Formula	Space group	Method	Result	observed
C5H2S4	#19	r²SCAN + spin-orbit coupling	valence-band spin-splitting energy 1 meV; spin splitting ΔCB 1 meV	-
C4H9Cl3Sn	#11	r²SCAN+rVV10	nearest-neighbour C–H distance 1.09 angstrom; nearest-neighbour C–C distance 1.52 angstrom; nearest-neighbour Sn–C distance 2.22 angstrom; nearest-neighbour Sn–Cl distance 2.35 angstrom	-
Sn2CoCa	#63	DFT (r2SCAN)	net magnetic moment μ 0.00 Bohr magnetons per atom	-
ZnMgRbF6	#74	DFT (r2SCAN)	electronic DOS at the Fermi energy 0.34 per eV per atom	-
BaNpP2O8	#15	r²SCAN+U	theoretical minimum direct energy gap 2.41 eV; theoretical band gap in the presence of spin-orbit coupling 2.28 eV	-
Al2ZnCa	#63	DFT (r2SCAN)	plasma energy ħω_p 4.00 eV; root mean square (RMS) electron velocity on the Fermi surface 6.51 ×10⁵ m/s; resistivity–mean free path product (ρλ) 21.1 ×10⁻¹⁶ Ω m²; plasma frequency along the direction where it is lowest 2.65 eV; largest principal plasma frequency 5.40 eV; product of resistivity and electron mean free path along the most favourable axis 12.2 ×10⁻¹⁶ Ω m²	-
MgWO3(TeO3)	R3	hybrid DFT (HSE06)	theoretical VBM–CBM gap 4.41 eV	-
Zn11NiSc	#12	DFT (r2SCAN)	interband ε2 at 0.5 eV 106; interband ε2 at 0.75 eV 55; interband ε2 at 1 eV 38; interband ε2 at 1.25 eV 29; interband ε2 at 1.5 eV 22; interband ε2 at 2 eV 21	-
V3O2Te4	#12	hybrid DFT (HSE06)	theoretical VBM–CBM gap 0.00 eV	-
CsK2In3Cl6	C2/m	hybrid DFT (HSE06)	theoretical VBM–CBM gap 3.31 eV	-
Mg4Ir7P6	Im-3m	DFT (r2SCAN)	average Mg Bader charge 1.68 e; average Ir Bader charge -0.65 e; average P Bader charge -0.37 e	-
GaCu2Mg3Y3	#189	DFT (r2SCAN)	plasma energy ħω_p 3.35 eV; root mean square (RMS) electron velocity on the Fermi surface 3.76 ×10⁵ m/s; resistivity–mean free path product (ρλ) 18.3 ×10⁻¹⁶ Ω m²; plasma frequency along the direction where it is lowest 2.42 eV; largest principal plasma frequency 4.68 eV; product of resistivity and electron mean free path along the most favourable axis 10.0 ×10⁻¹⁶ Ω m²	-
DyHoNBr3	C2/m	r²SCAN+rVV10	formation energy from the elements -2.15 eV atom⁻¹	-
Al11La	#141	DFT (r2SCAN)	electron occupation of the 5d subshell per lanthanum atom 2.2; occupied La 5d band center relative to the Fermi level -2.46 eV; electron occupation of the 4f subshell per lanthanum atom 0.2; occupied La 4f band center relative to the Fermi level -1.22 eV; electron occupation of the 3p subshell per aluminum atom 2.1; occupied Al 3p band center relative to the Fermi level -4.15 eV	-
RbNaTaBr6	P-31c	r²SCAN+rVV10	opposite-spin valence band edge below the VBM 2.44 eV; conduction band edge splitting ΔEc between spin channels 0.42 eV	-
Pt2Pd4La2Ge	#139	DFT (r2SCAN)	formation energy from the elements -0.88 eV atom⁻¹	-
D024 Ni3Ti	-	DFT (r2SCAN)	unscreened plasma energy of the conduction electrons 1.98 eV; lowest principal unscreened plasma frequency 1.88 eV; solar absorptance of an opaque sample 36 %; visible light transmission (VLT) through a 10 nm film 7 %; mean ε2 over 800–2500 nm (interband only, no Drude term) 36	-
HfLa2Se5	#62	r²SCAN shifted to the HSE06 gap	theoretical E_onset − Eg 0.57 eV; optical absorption edge at 10 μm⁻¹ (direct transitions only) 2.65 eV; absorption coefficient at 589 nm from direct transitions 1.8 per μm; theoretical maximum power conversion efficiency of a 0.5 μm thick solar cell from direct absorption 16.7 %	-
Zn2Au4Y	#139	DFT (r2SCAN)	plasma energy ħω_p 5.74 eV; root mean square (RMS) electron velocity on the Fermi surface 7.51 ×10⁵ m/s; resistivity–mean free path product (ρλ) 12.1 ×10⁻¹⁶ Ω m²; plasma frequency along the direction where it is lowest 5.71 eV; largest principal plasma frequency 5.76 eV; product of resistivity and electron mean free path along the most favourable axis 11.5 ×10⁻¹⁶ Ω m²	-
NbW2MoS8	Pmm2	r²SCAN+rVV10	electronic DOS at the Fermi energy 0.21 per eV per atom	-
K2Ce2CoO6	C2/m	r²SCAN+U	formation energy from the elements -2.61 eV atom⁻¹	-
In2PtBa	#63	DFT (r2SCAN)	average volume per atom 27.1 Å³/atom	-
Pd4TiZr2P4	#6	DFT (r2SCAN)	CIELAB lightness L* 76; a* value 2; b* (CIELAB color) 3; CIELAB chroma 4	-
Mg4IrPd3	P4/mmm	DFT (r2SCAN)	bulk elastic modulus 116 GPa	-
Bi3Rh3Nb2Mg	#9	DFT (r2SCAN)	energy above the convex hull 0.0 meV atom⁻¹; E_coh 4.59 eV atom⁻¹; volumetric mass density 10.12 g/cc; formation energy with SOC -0.349 eV atom⁻¹	-
RhSr2C2	#164	DFT (r2SCAN)	plasma energy ħω_p 2.90 eV; root mean square (RMS) electron velocity on the Fermi surface 3.40 ×10⁵ m/s; resistivity–mean free path product (ρλ) 24.0 ×10⁻¹⁶ Ω m²; plasma frequency along the direction where it is lowest 1.88 eV; largest principal plasma frequency 4.26 eV; product of resistivity and electron mean free path along the most favourable axis 13.3 ×10⁻¹⁶ Ω m²	-
RbHgICl2	Pmmn	r²SCAN+rVV10	electron effective mass me* along the c direction 0.49 mₑ; electron m* (∥ b) 0.54 mₑ; me*[100] 0.94 mₑ	-
BiY2Rb2O6	#12	DFT (r2SCAN)	hole effective mass along b 3.5 mₑ; mh* (4° from a) 4.8 mₑ; mh at 4° to the (001) plane normal 28 mₑ	-
forsterite (magnesium orthosilicate)	-	hybrid DFT (HSE06)	theoretical VBM–CBM gap 6.69 eV	band gap = 8.4 eV (forsterite, single crystal)
GaPd7As2Te2	#139	DFT (r2SCAN)	Te 5p contribution to N(EF) in states per eV per Te atom 0.53	-
BiAlNi2Hf2	#122	r²SCAN shifted to the HSE06 gap + spin-orbit coupling	refractive index for 589 nm light polarised normal to the c axis 4.44; RI at 589 nm (along c) 4.71	-
Ti5Ir4Cu	P4/mmm	DFT (r2SCAN)	optical absorption per unit volume of a small spherical particle in water between 400 and 700 nm 11 μm²/μm³; optical absorption per unit volume of a small spherical particle in water between 700 and 1350 nm 7.4 μm²/μm³	-